r2SCAN+rVV10 predicts that the hexagonal PdTe(10-10)/orthorhombic Fe3Al2Si4(010) interface has a work of separation of 2.43 J/m^2, a shortest interatomic distance across the interface of 2.44 angstrom and a work function difference (PdTe minus Fe3Al2Si4) of 0.90 eV.
r2SCAN+rVV10 gives I-42m Zr3GeO8(001) on P42/mmc PtS(101) a work of separation of 0.76 J/m^2, a shortest interatomic distance across the interface of 2.21 angstrom and a potential step due to the interface dipole of -0.45 eV.
r2SCAN+rVV10 gives KTaO3(110) (cubic perovskite type) with a Na(110) overlayer (remark: this method failed a lab check: a work of adhesion's change between two substrates) a work of separation of 0.87 J/m^2, a min(W_sep, 2γ_metal) of 0.53 J/m^2 and a θ_c of 0 deg.
r2SCAN+rVV10 predicts that P213 PdGa(110) on I-42d CuInTe2(110) (remark: this method failed a lab check: work of separation) has a work of separation of 1.30 J/m^2.